Calculated properties

According to r²SCAN, cubic cobalt aluminide [Pm-3m] (in shear on (123) along [11-1], other stresses relaxed) (remark: run without spin, though a magnetic state lies lower at the highest stress) has a bond length d of the most stretched Co–Co pair at a shear strain of 17.5% of 3.085 Å, a bond length d of the most stretched Co–Co pair at a shear strain of 21% of 3.155 Å, a bond length d of the most stretched Co–Co pair at a shear strain of 24.5% of 3.230 Å, a bond length d of the most stretched Co–Co pair at a shear strain of 26.2% of 3.270 Å and a bond length d of the most stretched Co–Co pair at a shear strain of 28% of 3.312 Å.